First-principles data

ordered Cs0.5Rb0.5K2TeH (space group #139), -1.5% uniaxial strain along [110] by M08-SO → calculated band gap E_g 4.70 eV
Ag2HgGeSe3Te (space group #8), at 1 GPa by PBEsol → calculated band gap E_g 0.00 eV
Sr2Cu3Ge (space group #166), on the lattice of Sr2Pd3Ge by HSE06 → calculated band gap E_g 0.00 eV
Ba4SbTe2Cl (space group #139) by vdW-DF-cx → calculated direct band gap 0.922 eV
Zr3AuAl3Si2 (space group P-62m) by PET-OMat-S (machine-learned potential) → elastic modulus C44 63.33 GPa, Poisson's ratio from the Hill-averaged bulk and shear moduli 0.396, polycrystalline longitudinal sound velocity 5.013 km s⁻¹, isotropic aggregate V_S 2.079 km s⁻¹, elastic-constant Debye temperature T_D 269.6 K
ordered Ga0.75Al0.25P0.5Sb0.5 (space group #156), +2% uniaxial strain along [11-20] by PET-OMat-S (machine-learned potential) → average volume per atom 25.7 Å³/atom
In2ZnGeN4 (space group #6), on the lattice of In2ZnSnN4 by r²SCAN → lowest optical-branch frequency at the BZ center (negative for an imaginary mode) 95.52 cm-1
YCuNiP2 (space group #119) by PET-OMat-S (machine-learned potential) → average volume per atom 14.6 Å³/atom
Ba2SrTeS2 (space group #8) by HSE06 → formation energy referenced to the P-3m1 phases of Ba2SrS3 and Ba2SrTe3 53.48 meV per atom
TaPt (space group #51), +2% uniaxial strain along [001] by PBEsol → density of states within about 0.2 eV of the Fermi energy 0.831 states/eV per atom, mean Fermi velocity ⟨v_F⟩ 3.844 10⁵ m/s, strain energy 6.713 meV per atom, uniaxial normal stress (compression negative) 6.657 GPa
NiAuAg2 (space group R3m) by SOGGA → net spin moment 0.07 μB/atom
BaMgO2 (space group Cmcm) by TASK → average electron effective mass 0.56 m_e
ordered In0.2Ga0.8P0.2As0.8 (space group #160) by HSE06 → calculated direct band gap 0.841 eV, directional harmonic mean hole mass ⟨1/m_h*⟩⁻¹ 0.171 m_e
SrCaAuBi (space group #216) by HSE06 → calculated band gap E_g 0.40 eV
Cs3SeO4H (space group #215) by PBEsol → lowest optical-branch frequency at the BZ center (negative for an imaginary mode) 24.03 cm-1, average electronic part of the relative permittivity 2.808, directionally averaged long-wavelength refractive index 1.676, signed birefringence (n_ε − n_ω) 0.000
ordered BeSiP1.5Sb0.5 (space group #5) by PET-OMat-S (machine-learned potential) (remark: without LO-TO splitting) → ω_max(Γ) 572 cm-1
Mg2Pt (space group #140), on the lattice of Mg2Ni by LDA → density of states within about 0.2 eV of the Fermi energy 0.243 states/eV per atom
VCo3Ga2 (space group P4/mmm) by PBEsol+SOC → density of states within about 0.2 eV of the Fermi energy 0.739 states/eV per atom
K3NbSe4 (space group #217) by r²SCAN → ΔH_f -1.31 eV per atom
BaLaPd2P2 (space group #164), at 3 GPa by HSE06 → average volume per atom 21.9 Å³/atom
B3AlSb3As (space group Amm2), at 1.5 GPa by SevenNet-l3i5 (machine-learned potential) → lowest optical-branch frequency at the BZ center (negative for an imaginary mode) 79.08 cm-1
ZrCoBi (space group F-43m), +2% uniaxial strain along [110] by LDA → strain energy 3.898 meV per atom, uniaxial normal stress (compression negative) 3.296 GPa
CsNaCrCl6 (space group #149), on the lattice of CsNaMoCl6 by r²SCAN+rVV10 → net spin moment 0.22 μB/atom
ordered CdSi0.5Ge0.5P0.5As1.5 (space group #1) by HSE06 → ΔH_f -0.19 eV per atom
Be2SbN3 (space group #36) by LDA → average volume per atom 9.4 Å³/atom
Ga3BP4 (space group #160), +2% uniaxial strain along [0001] by PBEsol (remark: doubtful) → average electronic part of the relative permittivity 10.83, directionally averaged long-wavelength refractive index 3.292
Ti4Mo (space group #87) by WC → density of states within about 0.2 eV of the Fermi energy 1.585 states/eV per atom
In3Bi2 (space group P-3m1) by MACE-MPA-0 (machine-learned potential) → ΔH_f 0.01 eV per atom
Pt3Pd (space group #139), -1.5% biaxial strain in the (001) plane by AM05 → density of states within about 0.2 eV of the Fermi energy 1.780 states/eV per atom, mean Fermi velocity ⟨v_F⟩ 3.358 10⁵ m/s, strain energy 5.482 meV per atom, half-trace of the in-plane stress tensor (compression negative) -4.207 GPa
Y2Pt2Ni (space group Immm) by PBEsol (remark: doubtful: the average over energy may be far from the value at the Fermi level itself, and can even change the other way) → density of states within about 0.2 eV of the Fermi energy 0.935 states/eV per atom
Hf4SnS6Se4 (space group #156) by LDA → calculated band gap E_g 0.39 eV
KZn2InSe4 (space group #23) by r²SCAN → lowest optical-branch frequency at the BZ center (negative for an imaginary mode) -60.72 cm-1, average electronic part of the relative permittivity 5.565, directionally averaged long-wavelength refractive index 2.359